Calculated properties

a-InGaZnO4 obtained at a quenching rate of 270 K ps⁻¹, O atom (bonded to 3 In; 3.19 Å from the defect) at an O vacancy holding one H (charge -1; as H on metal; the missing O was bonded to 2 In and 1 Ga; nearest metals Zn at 1.7 Å, In at 2.0 Å, In at 2.5 Å, Zn at 3.0 Å and Ga at 3.5 Å)
functional: r2SCAN meta-GGA
remark: not checked against measurements; a learned potential made the glass; it may ionize in a larger cell; metals trap two of the electrons, and in HSE06 such forms are almost never as stable as charge +1; without the cell's charged background, about 0.2 eV higher per unit of positive charge; with the core hole its sign may differ
initial-state O 1s binding-energy shift (relative to its element's mean in the defect-free film): -0.68 eV
initial-state O 1s binding-energy shift (relative to the same atom without the defect): -0.11 eV